At the HISS + transition-state theory with a kT/h prefactor level, a C_3≡Si• defect near the interface of SiO2 on the polar faces of 4H-SiC (0.8 Å into the 4H-SiC from interface 1, the Si face, (0001), of 4H-SiC against SiO2, total charge 0, reaction: Si• + NH3 → Si-NH2 + H) (remark: one path at one site in one model; an end point may not be fully relaxed; more than one step, with one saddle converged; not checked against measurements) shows a log10 of the zero-point-corrected reverse rate per second (at 125 °C) of 6.9 and a log10 of the zero-point-corrected reverse rate per second (at 400 °C) of 9.6.
According to RPBE + transition-state theory with a kT/h prefactor, O-vacancy defect near the interface of an amorphous SiO2 film on amorphous InGaZnO4 (model #2) (5.4 Å into the amorphous SiO2 from interface 1, total charge 0, reaction: Si-Si + H2S → Si-SH + H-Si) (remark: one path at one site in one model; an end point may not be fully relaxed; more than one step, with one saddle converged; not checked against measurements) has a log10 of the zero-point-corrected reverse rate per second (at 125 °C) of -8.3 and a log10 of the zero-point-corrected reverse rate per second (at 400 °C) of 0.6.
According to r²SCAN+rVV10 + transition-state theory with a kT/h prefactor, a Si_3≡Si• centre near the interface of SiO2 on Si0.75Ge0.25(001) strained to Si (0.8 Å into the Si0.75Ge0.25 from interface 2, total charge 0, reaction: Si• + H2O → Si-OH + H) (remark: one path at one site in one model; the bonds that change differ from those named; the released atom ends up bonded, not free; not checked against measurements) has a log10 of the zero-point-corrected reverse rate per second (at 125 °C) of 2.1 and a log10 of the zero-point-corrected reverse rate per second (at 400 °C) of 6.7.
According to r²SCAN + transition-state theory with a kT/h prefactor, a Si dangling bond (backed by two Si and one O) near the interface of HfO2/SiO2 on Si(001) (0.6 Å into the Si from interface 1, the upper (001) face of Si against SiO2, total charge 0, reaction: Si-H → bare Si + H in a nearby bond) (remark: one path at one site in one model; the products have a lower arrangement; the same calculation in HSE06 missed its lab check) has a log10 of the zero-point-corrected reverse rate per second (at 125 °C) of 5.2 and a log10 of the zero-point-corrected reverse rate per second (at 400 °C) of 8.6.
According to r²SCAN + transition-state theory with a kT/h prefactor, a Ga dangling bond with two As and one O back-bond near the Al2O3/cation-terminated In0.5Ga0.5As(001) interface (0.5 Å into the In0.5Ga0.5As from interface 2, the lower cation-terminated (001) face of In0.5Ga0.5As against Al2O3, total charge +1, reaction: Ga-H → bare Ga + H in a nearby bond) (remark: one path at one site in one model; the bonds that change differ from those named; the products have a lower arrangement; not checked against measurements) has a log10 of the zero-point-corrected reverse rate per second (at 125 °C) of 10.1 and a log10 of the zero-point-corrected reverse rate per second (at 400 °C) of 11.5.
At the r²SCAN + transition-state theory with a kT/h prefactor level, an interfacial Si dangling bond (O₂Si back-bonds) at the Si(110)/SiO2 interface (1.4 Å into the amorphous SiO2 from interface 1, total charge +1, reaction: Si-H → bare Si + H in a nearby bond) (remark: one path at one site in one model; the same calculation in HSE06 missed its lab check) shows a log10 of the zero-point-corrected reverse rate per second (at 125 °C) of 7.5 and a log10 of the zero-point-corrected reverse rate per second (at 400 °C) of 10.0.
According to LC-ωPBE + transition-state theory with a kT/h prefactor, Si• with Ge, O and Si back bonds near the interface of HfO2/SiO2 on Si0.75Ge0.25(001) coherently strained to Si (0.6 Å into the Si0.75Ge0.25 from interface 1, the upper (001) face of Si0.75Ge0.25 against SiO2, total charge 0, reaction: Si• + NH3 → Si-NH2 + H) (remark: one path at one site in one model; the bonds that change differ from those named; the released atom ends up bonded, not free; the products have a lower arrangement; not checked against measurements) has a log10 of the zero-point-corrected reverse rate per second (at 125 °C) of 8.6 and a log10 of the zero-point-corrected reverse rate per second (at 400 °C) of 10.6.
At the HISS + transition-state theory with a kT/h prefactor level, a regular Si-O bond near the interface of amorphous La2O3 on amorphous SiO2 (2.7 Å into the amorphous SiO2 from interface 1, total charge 0, reaction: Si-O + H2O → Si-OH + H-O) (remark: one path at one site in one model; more than one step, with one saddle converged; not checked against measurements) shows a log10 of the zero-point-corrected reverse rate per second (at 125 °C) of -10.8 and a log10 of the zero-point-corrected reverse rate per second (at 400 °C) of -0.9.
According to HSE06 + transition-state theory with a kT/h prefactor, Si dangling bond back-bonded to two N and one O near the Si4O5N2/Si(001) interface (4.1 Å into the amorphous Si4O5N2 from interface 1, total charge 0, reaction: Si-H + HF → Si-F + H2) (remark: one path at one site in one model; an end point may not be fully relaxed; more than one step, with one saddle converged; the path dips below its end; the products have a lower arrangement; not checked against measurements) has a log10 of the zero-point-corrected reverse rate per second (at 125 °C) of -11.3 and a log10 of the zero-point-corrected reverse rate per second (at 400 °C) of -1.2.
According to HISS + transition-state theory with a kT/h prefactor, V_O near the a-HfO2/a-InGaZnO4 interface (0.7 Å into the amorphous HfO2 from interface 2, total charge +2, reaction: H in the O vacancy + H on a nearby anion → the vacancy + H2) (remark: one path at one site in one model; not checked against measurements) has a log10 of the zero-point-corrected reverse rate per second (at 125 °C) of 8.8 and a log10 of the zero-point-corrected reverse rate per second (at 400 °C) of 10.7.
At the r²SCAN + transition-state theory with a kT/h prefactor level, regular Hf–O bond near the interface between amorphous InGa3Zn2O8 and amorphous HfO2 on top of it (3.0 Å into the amorphous HfO2 from interface 1, total charge 0, reaction: Hf-O + H2O → Hf-OH + H-O) (remark: one path at one site in one model; a route with other bond changes is lower; may include a change elsewhere in the stack; the products have a lower arrangement; not checked against measurements) shows a log10 of the zero-point-corrected reverse rate per second (at 125 °C) of 2.7 and a log10 of the zero-point-corrected reverse rate per second (at 400 °C) of 7.1.
At the r²SCAN + transition-state theory with a kT/h prefactor level, a regular O atom near the interface of amorphous Al2O3 on amorphous InGaZn4O7 (1.9 Å into the amorphous Al2O3 from interface 1, total charge +1, reaction: O-H → H on another O, sought towards the channel's middle) (remark: one path at one site in one model; the products have a lower arrangement; not checked against measurements) shows a log10 of the zero-point-corrected reverse rate per second (at 125 °C) of 5.8 and a log10 of the zero-point-corrected reverse rate per second (at 400 °C) of 8.9.